Th2NiP2 (P63/mmc, No. 194) by the RPA on the volume (on r²SCAN's orbitals) -> RPA equilibrium volume 20.62 Å^3/atom
AgCdAlTe3 (C2221, No. 20) by the RPA on the volume (on r²SCAN's orbitals) -> RPA equilibrium volume 31.76 Å^3/atom
MgGeF6 (R-3, No. 148) by the RPA on the volume (on r²SCAN's orbitals) -> RPA equilibrium volume 11.88 Å^3/atom
Cr2Rh3 (I4/mmm, No. 139) by the RPA on the volume (on r²SCAN's orbitals) -> RPA equilibrium volume 13.38 Å^3/atom
Na2Zn2Si2O7 (Ama2, No. 40) by the RPA on the volume (on PBEsol's orbitals) -> RPA equilibrium volume 12.43 Å^3/atom
Zr3Co8Cu (R3m, No. 160) by the RPA on the volume (on r²SCAN's orbitals) -> RPA equilibrium volume 13.50 Å^3/atom